{"compound": "monoclinic HfO2", "space_group": "P21/c, monoclinic", "system": "Fe interstitial defect (Fe(i)), lowest formation energy configuration for each q", "method": "r2SCAN", "remark": "the supercell may bias an open shell's anisotropy; not checked against measurements", "change in formation energy per unit tensile biaxial strain in the (001) plane for charge state +2 with the Fermi level at the valence band maximum [meV/%]": -120, "rate of change of formation energy with axial tensile strain, stress applied along [100] only, charge +2, electron chemical potential at the valence band maximum [meV/%]": 12}
{"compound": "α-quartz SiO2", "system": "C-Al pair (CSi–AlSi), lowest formation energy configuration for each q", "method": "HSE06", "remark": "the supercell may bias an open shell's anisotropy; not checked against measurements", "slope of the defect formation energy versus biaxial strain in the (001) plane (tensile positive) for charge state 0 [meV/%]": -13, "strain derivative of the defect formation energy for uniaxial stress along [100] (tensile strain positive), charge state 0, minimum over defect orientations [meV/%]": -26, "dE_f/dε for uniaxial stress ∥ [100] (ε > 0 in tension, q = 0, max. over orientations) [meV/%]": 29}
{"compound": "ZrHfO4", "space_group": "Pc, monoclinic", "system": "Y-Ta pair (YZr–TaHf), alloy with ordered site occupancies, energetically preferred defect structure taken separately for each charge", "method": "DD-r²SCAN", "remark": "the supercell may bias an open shell's anisotropy; not checked against measurements", "change in formation energy per unit tensile biaxial strain in the (001) plane for charge state -1 with the Fermi level at the valence band maximum [meV/%]": -84, "rate of change of formation energy with axial tensile strain, stress applied along [100] only, charge -1, electron chemical potential at the valence band maximum [meV/%]": 13}